First-principles data

t-HfO₂ (space group P42/nmc) co-doped with 6.25% Al and 3.12% Ti on cation sites plus 1.56% compensating V_O per O site, stress-free, one quasi-random Hf29Al2TiO63 cell by HSE06 on r2SCAN+rVV10 geometries (remark: the same calculation in r2SCAN+rVV10 missed its lab check; the tetragonal cell is distorted, and is tetragonal only on average) → energy relative to the polar o-phase (Pca2_1) -7.3 meV per formula unit
monoclinic zirconium(IV) oxide, nearest-neighbor Hᵢ–Hᵢ pair, charge -1, spin 1/2, about C1 symmetry, nucleus: Zr with 7 O at 2.05 to 2.28 Å, 5.72 Å from the atom with the most spin by r2SCAN on HSE06 geometries (remark: hardly checked against measurements for such a metal; this charge is never the stable one; much of the isotropic part may be the PAW potential's error; the isotropic part is numerically unsure by about 3 MHz; the orbital term is left out, and may be large; the isotropic part lacks core polarization; in a test radical the isotropic part was over 25% off the all-electron value) → isotropic hyperfine parameter a for zirconium-91 -5.13 MHz
CH₂CCHCCH* dissociation into CH₂CCH* and CHC* on Mo(111) by RPBE//rev-vdW-DF2 (remark: not checked against measurements) → energy change of the surface reaction, each species adsorbed on its own -0.86 eV
clean Ru(0001) surface, O atom (in C4CrO4; bonded to C; one of 2 alike) of reacted Cr(CO)6 (split into C4CrO4 (on Ru) and 2 × CO (on Ru)), coverage 0.99 per nm² by r2SCAN+rVV10 (remark: other products may be lower) → bond distance R(O–C) 1.14 Å, height above the topmost non-hydrogen atom of the adsorbate-free surface 4.4 Å
gas-phase dissociation CF3CF=CHF⁺ → CF3CCHF⁺ (rearranged) + F, parent molecule: (Z)-1,2,3,3,3-pentafluoropropene by ωB97M-V//ωB97X-D3(BJ) (remark: not checked against measurements) → energy change on dissociation at 0 K 2.50 eV
acetylacetone (enol) adsorbed on bare Cu(111), coverage 1.14 per nm², intact by RPA@PBEsol//r2SCAN+rVV10 (remark: this method missed its lab check) → adsorbate binding energy Eb (more negative = stronger binding) -0.43 eV
F-modified (100) Si (2×1 reconstruction, starting termination of one H per dimer atom, 5.1 F-for-H substitutions per nm²), recoil ejection of F from the surface, kick along the outward normal to the F atom, which has 1 F-Si bond to the surface and is outermost, 1.18 nm² cell at 0 K by r²SCAN (remark: this method missed its lab check on differences between elements' cohesive energies) → unrelaxed removal energy of neutral F (all atoms fixed) 5.74 eV
Al+Ta co-substituted HfO₂ with the tetragonal P42/nmc structure (cation-site fractions: 6.25% Al, 6.25% Ta), clamped to the polar phase's (001) plane at -2% biaxial strain, in its own lowest orientation, one quasi-random Hf28Al2Ta2O64 cell by r2SCAN+rVV10 (remark: not checked against measurements; the tetragonal cell is distorted, and is tetragonal only on average) → shortest pseudocubic lattice parameter 4.880 Å, pseudocubic lattice parameter bpc, with apc ≤ bpc ≤ cpc 5.129 Å, longest edge of the pseudocubic cell 5.252 Å
transition state of the gas-phase reaction MoO2Br2 + cyclo[NHSiH2NHSiH2] → MoO2(cyclo[NSiH2NHSiH2])Br + HBr, singlet path; second reactant: a molecular model of a silazane ring of two Si; surface modeled: silicon nitride by ωB97X-D3(BJ) → r(Mo–Br) for the bond being broken 3.21 Å, Mo-Br Mayer bond order (breaking bond) 0.30, r(H–N) for the bond being broken 1.39 Å, H-N Mayer bond order (breaking bond) 0.25, forming Mo–N bond length 1.99 Å, BO_Mayer(Mo–N) of the forming bond 0.77
gas-phase dissociation IrMeF → IrMe + F by PBE0-D3(BJ)//ωB97X-D3(BJ) (remark: not checked against measurements; a ground state's spin is unsure) → dissociation energy at 0 K 4.03 eV
lithium–niobium neutral-atom pair in isolation, lowest electronic state found, relative to the separate atoms by scalar-relativistic r2SCAN (remark: not checked against measurements) → two-body interaction energy at 1.4 Å separation 5.954 eV, two-body interaction energy at 1.5 Å separation 3.919 eV, two-body interaction energy at 1.6 Å separation 2.463 eV, two-body interaction energy at 1.8 Å separation 0.699 eV, two-body interaction energy at 2 Å separation -0.210 eV, two-body interaction energy at 2.2 Å separation -0.660 eV
bilayer of GaSe-type In2SSe (Se-In-In-S from the bottom) on InSe in AbbA AccA stacking, sites lettered from the bottom, anions in capitals, strained to a common lattice by optB86b-vdW (remark: not checked against measurements; sensitive to the choice of valence shells) → energy relative to AbbA BaaB stacking 84.26 meV per unit cell, interlayer distance between facing atomic planes 3.746 Å
near-interface Si dangling bond with two Si and one Ge back-bonds in the HfO₂/SiO₂/Si-strained Si₀.₇₅Ge₀.₂₅(001) stack, 0.4 Å into the Si0.75Ge0.25 from interface 1, the upper (001) face of Si0.75Ge0.25 against SiO2, total charge 0, reaction: Si• + H2 → Si-H + H by LC-ωPBE + transition-state theory with a kT/h prefactor (remark: one path at one site in one model; the released atom ends up bonded, not free; the same calculation in HSE06 missed its lab check) → log10(kf/s⁻¹) with zero-point energy correction at 125 °C -0.5, log10(kf/s⁻¹) with zero-point energy correction at 400 °C 5.2
beryllium–argon neutral-atom pair in isolation, lowest electronic state found, relative to the separate atoms by scalar-relativistic ωB97M-V (remark: not checked against measurements) → two-body interaction energy at 0.07 Å separation 9334.8 eV, two-body interaction energy at 0.1 Å separation 5550.9 eV, two-body interaction energy at 0.125 Å separation 3917.4 eV, two-body interaction energy at 0.15 Å separation 2912.8 eV, two-body interaction energy at 0.2 Å separation 1786.6 eV, two-body interaction energy at 0.25 Å separation 1181.8 eV
an extra Li atom in borophosphosilicate glass with three B and two P to 14 Si, Fermi level at mid-gap by DD-PBE0 on r2SCAN geometries (remark: not checked against measurements; the glass is a bond-switching model) → preferred charge state 1 e
gas-phase reaction SnCl3(StBu) → SnCl3 + StBu by a collision-limit estimate on r2SCAN-D4//PBE0-D3(BJ) (remark: not checked against measurements) → log10 of the upper-bound first-order rate constant (s⁻¹) in the high-pressure limit at 200 °C -9.3, log10 of the upper-bound first-order rate constant (s⁻¹) in the high-pressure limit at 300 °C -4.2, log10 of the upper-bound first-order rate constant (s⁻¹) in the high-pressure limit at 400 °C -0.7